{"formula": "monoclinic Hf6N5", "sg": "C2/m", "xc": "r2SCAN+rVV10", "bulk modulus [GPa]": 255}
{"formula": "monoclinic Li7Ti11O24", "sg": "C2/m", "xc": "r2SCAN meta-GGA", "bulk modulus [GPa]": 127}
{"formula": "RbTaCl6", "sg": "R-3", "xc": "r2SCAN+rVV10", "bulk modulus [GPa]": 16}
{"formula": "orthorhombic BaSi6N8", "sg": "Imm2", "xc": "r2SCAN meta-GGA", "bulk modulus [GPa]": 171}
{"formula": "tetragonal YCu4Al8", "sg": "I4/mmm", "xc": "r2SCAN meta-GGA", "bulk modulus [GPa]": 114}
{"formula": "hexagonal Li2CaPt3", "sg": "P6/mmm", "xc": "r2SCAN meta-GGA", "bulk modulus [GPa]": 105}
{"formula": "orthorhombic WCr", "sg": "Cmmm", "xc": "r2SCAN meta-GGA", "bulk modulus [GPa]": 218}
{"formula": "orthorhombic Y20Si11Sb", "sg": "Amm2", "xc": "r2SCAN meta-GGA", "bulk modulus [GPa]": 75}
{"formula": "orthorhombic platinum digermanide", "sg": "Pnnm", "xc": "r2SCAN meta-GGA", "bulk modulus [GPa]": 126}
{"formula": "rhombohedral tricalcium silicate", "sg": "R3m", "xc": "r2SCAN+rVV10", "bulk modulus [GPa]": 111}
{"formula": "monoclinic Na2MgHfO4", "sg": "P2/m", "xc": "r2SCAN meta-GGA", "bulk modulus [GPa]": 110}
{"formula": "cubic RuSn", "sg": "Pm-3m", "xc": "r2SCAN meta-GGA", "bulk modulus [GPa]": 192}
{"formula": "monoclinic Sr7PdRh8Te8O48", "sg": "C2", "xc": "r2SCAN meta-GGA", "bulk modulus [GPa]": 103}
{"formula": "La2ZrS5", "sg": "Pnma", "xc": "r2SCAN meta-GGA", "bulk modulus [GPa]": 79}
{"formula": "monoclinic LiTlCdSe3", "sg": "Cm", "xc": "r2SCAN+rVV10", "bulk modulus [GPa]": 38}
{"formula": "trigonal potassium sulfite", "sg": "P-3m1", "xc": "r2SCAN meta-GGA", "bulk modulus [GPa]": 34}
{"formula": "monoclinic In2AlAsSe3", "sg": "Cm", "xc": "r2SCAN+rVV10", "bulk modulus [GPa]": 38}
{"formula": "rhombohedral Ba2MnTiO6", "sg": "R-3m", "xc": "r2SCAN+U", "bulk modulus [GPa]": 140}
{"formula": "SmAgSi", "sg": "P-62m", "xc": "r2SCAN meta-GGA", "bulk modulus [GPa]": 89}
{"formula": "orthorhombic HfCoNi", "sg": "Imma", "xc": "r2SCAN meta-GGA", "bulk modulus [GPa]": 182}
{"formula": "HoAl3", "sg": "Pm-3m", "xc": "r2SCAN meta-GGA", "bulk modulus [GPa]": 85}
{"formula": "orthorhombic TaVCo", "sg": "Amm2", "xc": "r2SCAN meta-GGA", "bulk modulus [GPa]": 209}
{"formula": "tetragonal Zn5Se4S", "sg": "I-4m2", "xc": "r2SCAN meta-GGA", "bulk modulus [GPa]": 68}
{"formula": "hexagonal InTi4N3", "sg": "P63/mmc", "xc": "r2SCAN meta-GGA", "bulk modulus [GPa]": 203}